{"formula": "Ti2CrIr2CuGa2", "sg": "Fmm2, orthorhombic", "xc": "MACE-MPA-0 (machine-learned potential)", "bulk modulus [GPa]": 188}